{"compound": "α-cristobalite SiO2(101) with 4.9 Cl per nm²", "system": "RuO4 adsorbed, 1.63 nm² cell", "method": "transition-state theory on optB88-vdW//r²SCAN+rVV10", "remark": "not checked against measurements", "Arrhenius activation energy of molecular desorption (250 °C) [eV]": 0.32, "log10 of the rate constant of molecular desorption in s⁻¹ (150 °C)": 11.3, "log10 of the rate constant of molecular desorption in s⁻¹ (250 °C)": 12.1, "log10 of the rate constant of molecular desorption in s⁻¹ (350 °C)": 12.6, "log10 of the rate constant of molecular desorption in s⁻¹ (450 °C)": 12.9}
{"compound": "hydroxylated hexagonal La2O3(0001) slab with a surface OH concentration of 10.0 nm⁻²", "system": "MoCl5 adsorbed on a full inhibitor layer of butanethiol (bound by BuSH + OH* → C4H9S* + H2O; 5.8 per nm²), less one molecule per cell,, 1.20 nm² cell, gas at 10 Pa", "method": "transition-state theory on optB88-vdW//r²SCAN+rVV10", "remark": "not checked against measurements; the slab has a lower form; the surface has many forms, and lower ones may exist; with estimated vibrations", "log10 of the equilibrium fractional coverage by the intact molecule, ignoring reactions (400 °C)": -5.8}
{"compound": "bare W(110)", "system": "WF6 adsorbed on a full inhibitor layer of acetylacetone (enol) (bound by Hacac → C5H7O2* + ½ H2; 2.7 per nm²), less one molecule per cell,, 1.48 nm² cell", "method": "optB88-vdW//r²SCAN+rVV10", "remark": "not checked against measurements", "molecular adsorption energy (negative if bound) [eV]": -2.20}
{"compound": "clean Cu(111)", "system": "TiI4 adsorbed on a full inhibitor layer of aniline (bound by aniline → C6H6N* + ½ H2; 5.4 per nm²), less one molecule per cell,, 1.48 nm² cell", "method": "rev-vdW-DF2//r²SCAN+rVV10", "remark": "not checked against measurements", "molecular adsorption energy (negative if bound) [eV]": -0.44}
{"compound": "clean (100) surface of TiN", "system": "reaction [C6H13S]* + Mo(CO)6 → [C6H13S]Mo(CO)5* + CO at a full inhibitor layer of hexanethiol (bound by HexSH → C6H13S* + ½ H2; 5.6 per nm²), less one molecule per cell,, 1.78 nm² cell", "method": "rev-vdW-DF2//r²SCAN+rVV10", "remark": "not checked against measurements; other bonds change too", "reaction energy (from the separated reactants to the adsorbed products) [eV]": 2.47, "reaction energy (from the separated reactants to the separated products) [eV]": 2.00}
{"compound": "clean Mo(110)", "system": "reaction MoO2Cl2 → MoO2Cl2* (between the inhibitors) at a full inhibitor layer of hexanethiol (bound by HexSH → C6H13S* + ½ H2; 5.9 per nm²), 1.54 nm² cell, gas at 10 Pa", "method": "transition-state theory on optB88-vdW//r²SCAN+rVV10", "remark": "not checked against measurements; from a constrained structure, not a true saddle; other bonds change too; the inhibitors move aside, over an unknown barrier; the top may be a constrained point on the way into the layer; with estimated vibrations", "log10 of the net rate per site in s⁻¹, ignoring competing reactions (250 °C)": -15.4, "log10 of the net rate per site in s⁻¹, ignoring competing reactions (400 °C)": -12.1, "log10 of the net rate per site in s⁻¹, ignoring competing reactions (550 °C)": -9.9}
{"compound": "amorphous Si3N4 with 4.3×10¹⁴ cm⁻² NH2 and 4.3×10¹⁴ cm⁻² NH", "system": "reaction N-H* + Ru(tmm)(CO)3 → N-Ru(CO)3(tmm·H)* (Ru(tmm)(CO)3 = tricarbonyl(trimethylenemethane)ruthenium) at a full inhibitor layer of octylphosphonic acid (bound by OctPO3H2 + NH2* → PC8H18O3* + NH3; 4.3 per nm²), less one molecule per cell,, 1.16 nm² cell, gas at 10 Pa", "method": "transition-state theory on optB88-vdW//r²SCAN+rVV10", "remark": "not checked against measurements; a lower path may exist; energies may be too low, as the slab itself rearranged; from a constrained structure, not a true saddle; its edge-sharing tetrahedra may be unusually reactive; one patch of a glass that a learned potential made; the final products' energy is unknown; the reference layer relaxed to a lower form; the slab has a lower form; with estimated vibrations", "log10 of the net rate per site in s⁻¹, ignoring competing reactions (150 °C)": -61.6, "log10 of the net rate per site in s⁻¹, ignoring competing reactions (250 °C)": -49.9, "log10 of the net rate per site in s⁻¹, ignoring competing reactions (350 °C)": -42.0}
{"compound": "amorphous Al2O3 with 7.2 OH per nm²", "system": "MoCl5 adsorbed on a full inhibitor layer of isopropanol (bound by iPrOH + OH* → C3H7O* + H2O; 3.6 per nm²), 1.11 nm² cell", "method": "r²SCAN+rVV10", "remark": "one patch of a glass that a learned potential made; the slab has a lower form", "shortest distance from the molecule's Mo to an inhibitor's H [Å]": 3.31, "height of the precursor's Mo above the undisturbed layer's top heavy atom [Å]": 2.7, "net Bader charge of the adsorbed molecule [e]": -0.04}
{"compound": "amorphous WO3 with 4.1 OH per nm² (a model of tungsten's native oxide), carrying the product of O-H* + Mo(cht)(CO)3 → O-Mo(CO)3(cht·H)*", "system": "reaction Mo(CO)3(cht·H)* + H2 → MoH(CO)3* + cht·H2, 1.46 nm² cell", "method": "HSE06-D3(BJ)//r²SCAN+rVV10", "remark": "not checked against measurements; one patch of a glass that a learned potential made; the precursor's own reaction is doubtful", "reaction energy (from the separated reactants to the separated products, with the surface annealed) [eV]": 0.17}
{"compound": "Si(100)-(2×1) surface with one NH2 and one H per dimer and all NH2 groups aligned on one side of the row", "system": "reaction Si-H* + Hf(MeCp)2Me(OMe) → Si-Hf(MeCp)2(OMe)* + CH4 (Hf(MeCp)2Me(OMe) = methoxo(methyl)bis(methylcyclopentadienyl)hafnium), 1.18 nm² cell", "method": "optB88-vdW//r²SCAN+rVV10", "remark": "not checked against measurements; the gaseous product is hardly bound there", "reaction energy (from the separated reactants to the adsorbed products) [eV]": -0.37}
{"compound": "clean Ru(0001)", "system": "reaction C2H5S* → C2H5* + S* at a full inhibitor layer of diethyl sulfide (bound by Et2S → C2H5S* + C2H5*; 2.5 per nm²), 1.57 nm² cell", "method": "optB88-vdW//r²SCAN+rVV10", "remark": "r2SCAN+rVV10 missed its lab check on layers' densities and losses", "activation barrier [eV]": 0.51}
{"compound": "surface-hydroxylated (-111)-oriented monoclinic HfO2 carrying 2.3 terminally bound and 2.3 bridged OH per nm²", "system": "reaction OH* + BuSH → SBu* + H2O (BuSH = butanethiol), 1.31 nm² cell", "method": "ωB97M-V//r²SCAN+rVV10", "remark": "r2SCAN+rVV10 missed its lab check on barriers; a lower path may exist", "activation barrier (from the adsorbed state) [eV]": 0.48, "transition-state energy (relative to the separated reactants) [eV]": -0.79}